Simulation summary

amorphous Si₃N₄ with 4.3×10¹⁴ cm⁻² NH₂ and 4.3×10¹⁴ cm⁻² NH, bis(ethylcyclopentadienyl)ruthenium adsorbed on a full inhibitor layer of benzotriazole (bound by benzotriazole + NH2* → C6H4N3* + NH3; 3.4 per nm²), in-plane cell area 1.16 nm² by r2SCAN+rVV10 (remark: one patch of a glass that a learned potential made; the slab has a lower form) => shortest distance from the molecule's Ru to an inhibitor's H 3.19 Å, height of the precursor's Ru above the undisturbed layer's top heavy atom 1.7 Å, net Bader charge of the adsorbed molecule 0.00 e
bare TiN(100), (2,4-dimethylpentadienyl)(ethylcyclopentadienyl)ruthenium adsorbed on a full inhibitor layer of ethanol (bound by EtOH → C2H5O* + ½ H2; 6.7 per nm²), less one molecule per cell,, 1.78 nm² cell by r2SCAN+rVV10 => shortest distance from the molecule's Ru to an inhibitor's H 3.11 Å, height of the precursor's Ru above the undisturbed layer's top heavy atom 2.6 Å, net Bader charge of the adsorbed molecule 0.02 e